Simulation summary

Compound & Space group & Functional & Electron effective mass [m0] \\
\hline
SnPbCs2BrCl5 & I4mm & DFT (r2SCAN) & 0.27 \\
InScO3 & R32 & DFT (r2SCAN) & 0.37 \\